DFT results

When BaCu6Sn2 (space group P4/mmm, tetragonal) is calculated with r²SCAN, the Drude plasma energy ħΩ_p is 4.89 eV, the RMS Fermi velocity is 7.17 ×10⁵ m/s, the resistivity–mean free path product (ρλ) is 15.5 ×10⁻¹⁶ Ω m², the ωp,min is 4.69 eV, the largest intraband plasma frequency is 4.98 eV and the best-axis ρλ is 14.5 ×10⁻¹⁶ Ω m². We ran r2SCAN+rVV10 on Rb3K4AgBr8 (space group C2/m) and found that its conduction-band effective mass is 0.43 m_0. When Na6Mn2V4O15 (space group P2/c, monoclinic) is calculated with r2SCAN+U, the manganese electric field gradient (Vzz) is 2.67 ×10²¹ V/m², the asymmetry parameter of the electric field gradient at Mn is 0.56, the size of the Mn NMR quadrupolar coupling CQ is 21.3 MHz and the highest nuclear quadrupole resonance frequency of manganese is 6.06 MHz. When Ta2TeSe3 (space group P-6m2) is calculated with r2SCAN+rVV10, the tellurium electric field gradient (Vzz) is -11.5 ×10²¹ V/m² and the asymmetry parameter of the electric field gradient at Te is 0.00. We ran r2SCAN+U on La4Mn3TiO12 (space group P-1, triclinic) and found that its Curie transition temperature is 195 K, its mean-field ordering temperature is 402 K, its paramagnetic Curie temperature θp is 329 K, its magnon bandwidth W is 115 meV, its magnon stiffness is 76 meV Å² and its magnetic exchange stiffness (Aex) is 1.6 pJ/m. When TmPdIn (space group P-62m, hexagonal) is calculated with r²SCAN, the In 5p electron count per atom (filled states) is 2.3 and the normalized first moment of the occupied In 5p projected density of states about EF is -2.50 eV. When PdAuGe2 (space group P-3m1, trigonal) is calculated with r²SCAN, the Pd 4d partial density of states at the Fermi level per eV per Pd atom is 0.17, the Au 5d partial density of states at the Fermi level per eV per Au atom is 0.090, the Ge 4s partial density of states at the Fermi level per eV per Ge atom is 0.069 and the Ge 4p partial density of states at the Fermi level per eV per Ge atom is 0.34. When NaAg2F4 (space group I41/amd, tetragonal) is calculated with r²SCAN, the minimum silver–fluorine bond distance d_min is 2.23 Å and the minimum sodium–fluorine bond distance d_min is 2.23 Å. We ran r²SCAN on Cu7Ag3 (space group P4/mmm, tetragonal) and found that its N(EF) is 0.30 per eV per atom. When C16H17NO4S2 (space group P-1, triclinic) is calculated with r2SCAN+rVV10, the hull distance is 218 meV per atom, the cohesive energy is 4.83 eV/atom and the density ρ is 1.57 g/cc. When NdIrGe2 (space group Immm, orthorhombic) is calculated with r²SCAN, the interband contribution to ε2 at 0.5 eV is 46, the interband contribution to ε2 at 0.75 eV is 27, the interband contribution to ε2 at 1 eV is 27, the interband contribution to ε2 at 1.25 eV is 18, the interband contribution to ε2 at 1.5 eV is 16 and the interband contribution to ε2 at 2 eV is 15. We ran r2SCAN+U on RaWF6 (space group C2/m, monoclinic) and found that its hull distance is 0.0 meV per atom and its density ρ is 6.83 g/cc. We ran r²SCAN on VRuIrPt (space group Pmmm) and found that its elastic stiffness C11 is 499 GPa, its elastic stiffness C12 is 237 GPa, its elastic stiffness C13 is 218 GPa, its elastic stiffness C22 is 521 GPa, its elastic stiffness C23 is 189 GPa and its elastic stiffness C33 is 522 GPa. We ran r2SCAN+rVV10 on Ca6RuTe2 (space group P-62m, hexagonal) and found that its minimum calcium–ruthenium bond distance d_min is 2.95 Å and its minimum calcium–tellurium bond distance d_min is 3.26 Å. When GaSe2 (space group Pm, monoclinic) is calculated with r2SCAN+rVV10, the conduction-band effective mass is 0.28 m_0. When DyNiB4 (space group I4/mmm, tetragonal) is calculated with r²SCAN, the 450 nm reflectance is 43 %, the 550 nm reflectance is 48 %, the 633 nm reflectance is 50 % and the 650 nm reflectance is 51 %.